substitutional Cu on the Ti site in amorphous TiB2, mean of the per-site values by PBEsol on r²SCAN geometries (remark: not checked against measurements; a learned potential made the glass) → substitutional defect formation energy (bulk Cu and bulk Ti reservoirs) 2.50 eV
gas-phase reaction BiF3 + H2O → BiF2(OH) + HF by transition-state theory on ωB97M(2)//PBE0-D3(BJ) (remark: not checked against measurements; the saddle lies below the separated products; the barrier from the reactants' complex may be much higher) → base-10 logarithm of the per-molecule reaction rate in s⁻¹ at 200 °C and p(co-reactant) = 100 Pa 1.4, base-10 logarithm of the per-molecule reaction rate in s⁻¹ at 300 °C and p(co-reactant) = 100 Pa 1.6, base-10 logarithm of the per-molecule reaction rate in s⁻¹ at 400 °C and p(co-reactant) = 100 Pa 1.8
single P-for-Nb substitution in the uppermost atomic plane of Nb(110) by BEEF-vdW on rescaled rev-vdW-DF2 geometries (remark: the same calculation in rev-vdW-DF2 missed its lab check on pure metals) → energy change on replacing one niobium atom with phosphorus drawn from gaseous PH3 less 3/2 H2, the removed atom going to solid niobium -1.98 eV, seg. energy (ref. like site at depth 4.6 Å, negative favors this site) -0.74 eV
clean α-Al2O3(0001) surface, ordered monolayer of the carboxylic acid C12H22O2 (R-COOH → RCOO* + H*, R = undec-10-enyl, H* on a surface anion), surface density 3.41 molecules per nm², 2 in each cell by rev-vdW-DF2 → number of tail bonds in the gauche conformation 0 per cell, average number of bonds formed with the substrate 1.5 per molecule, mean O_ads–Al_surf bond length 1.84 Å
gas-phase dissociative ionization e⁻ + SiCl3(OiPr) → SiCl2(OiPr)⁺ + Cl + 2 e⁻ by r²SCAN-D4//ωB97X-D3(BJ) (remark: not checked against measurements) → thermodynamic threshold (T = 0 K) 11.84 eV
sinoite (Si2ON2), Ag replacing Si, chemical potentials referenced to the elemental phases by r²SCAN with HSE06 band edges (remark: not converged with the cell's size; not checked against measurements) → defect formation energy E^f for a mid-gap Fermi level 9.09 eV, q minimizing the formation energy E_f(q) at E_F = E_g/2 above the VBM -2 e
alpha-Ga2O3, Mn replacing Ga by DFT-HSE06 (remark: not converged with the cell's size; less sure for a partly filled d or f shell; a charge may not be stable; the carriers may be the host's own; the host's gap may be too narrow; this method missed its lab check) → ε(+2/+1) − E_v 0.08 eV, E_c − ε(+2/+1) 4.56 eV
one S atom on free-standing pristine monolayer 1H-WS2, at the transition state for passing through by r²SCAN+rVV10 (remark: bonds of the sheet break open; the guest pulls one of the sheet's atoms from its place; changing places with one of the sheet's atoms may be far easier; changing places with one of the sheet's atoms is probably far easier) → max. harmonic vib. freq. of the guest (frozen host) 566 cm⁻¹, harmonic wavenumber ν̃ of the 2nd highest guest mode (rigid membrane) 529 cm⁻¹, harmonic wavenumber of the guest with the sheet held still (3rd highest mode, negative if imaginary) -109 cm-1
H2 adsorbed on the hydroxylated monoclinic HfO2 (-111) surface (2.3 terminal OH/nm² and 2.3 bridging OH/nm²), adsorbed as the whole molecule, 0.76 per square nanometre by r²SCAN+rVV10 (remark: not checked against measurements) → ΔE_ads (negative means binding) -0.20 eV
bare (0001) face of ruthenium, reaction benzotriazole → C6H4N3* + H* (by N-H scission), supercell area of 1.01 nm² by r²SCAN+rVV10 (remark: not checked against measurements) → reaction energy from the separated reactants to the adsorbed products, with the surface annealed -3.74 eV
(001)-oriented polar orthorhombic Hf0.5Zr0.5O2 (space group Pca2_1) between short-circuited nitrogen-terminated NbN(111) electrodes, film thickness 8 cation planes, ordered cation arrangement, misfit strain taken up by rock-salt NbN, sharp interfaces, no domain walls, P measured from cubic fluorite by RPBE on r²SCAN+rVV10 geometries (remark: the same calculation in r2SCAN+rVV10 missed its lab check; an electrode reconstructed; includes any change in the interface's bonding) → Φ_n(P away from electrode) − Φ_n(P toward electrode) -1.30 eV
intermediate in the gas-phase ligand metathesis NbF5 + AlH(CH3)2 → NbHF4 + Al(CH3)2F, singlet, both breaking and forming bonds present by ωB97X-D3(BJ) → scissile Nb–F bond distance 2.10 Å, Mayer bond order for the niobium–fluorine bond that undergoes cleavage in the reaction 0.37, scissile Al–H bond distance 1.77 Å, Mayer bond order for the aluminum–hydrogen bond that undergoes cleavage in the reaction 0.33, r_Nb–H (bond formed during the reaction) 1.89 Å, Mayer bond order of the new Nb–H bond made by the reaction 0.62
ScAl3 (Pm-3m), Sc-site Ti at the (111) superlattice intrinsic stacking fault, rigid-body shift (1/3)[-1-12] by DFT-r2SCAN (remark: not checked against measurements; the reference site may not be converged) → E_seg at the site nearest the fault plane, negative for binding 0.056 eV, E_seg at the most stable site near the fault, negative for binding -0.006 eV, Δγ per 1% of sites (dilute random solution estimate) 2.1 mJ/m²
the gas-phase reaction CoCp(C4H6) → Co(C4H6) + Cp, C4H6: butadiene by ωB97M(2)//PBE0-D3(BJ) (remark: not checked against measurements; far from the other functionals; a ground state's spin is unsure) → bond dissociation enthalpy at 298 K 599.5 kJ mol⁻¹
bare (110) face of tungsten, reaction [C4H9O3P]H* + HfCp2Me2 → [C4H9O3P]Hf(C5H5)2Me* + CH4 (HfCp2Me2 = bis(cyclopentadienyl)dimethylhafnium) at a full inhibitor layer of butylphosphonic acid (bound by BuPO3H2 → PC4H10O3* + ½ H2; 5.4 per nm²), less one molecule per cell,, supercell area 1.48 nm², p_gas = 10 Pa by transition-state theory on r²SCAN+rVV10 (remark: not checked against measurements; its electronic state is in doubt; the reference layer relaxed to a lower form; with estimated vibrations) → log₁₀ of the net reaction rate per surface site (s⁻¹) at 150 °C, side reactions ignored -18.4, log₁₀ of the net reaction rate per surface site (s⁻¹) at 250 °C, side reactions ignored -15.7, log₁₀ of the net reaction rate per surface site (s⁻¹) at 350 °C, side reactions ignored -13.8
dried non-crystalline SiO2 featuring exposed, strained Si sites and free OH groups at an areal density of 1.4 nm⁻², MoCl5 adsorbed, supercell area of 1.45 nm² by transition-state theory on r²SCAN+rVV10 (remark: not checked against measurements; one patch of a glass that a learned potential made; the slab has a lower form) → Arrhenius activation energy E_a,des for desorption of the intact molecule, T = 250 °C 0.85 eV, log10 of the prefactor of molecular desorption in s⁻¹ at 250 °C 18.2, log10 of the rate coefficient for molecular desorption in s⁻¹ at 150 °C 8.1, log10 of the rate coefficient for molecular desorption in s⁻¹ at 250 °C 10.0, log10 of the rate coefficient for molecular desorption in s⁻¹ at 350 °C 11.3, log10 of the rate coefficient for molecular desorption in s⁻¹ at 450 °C 12.2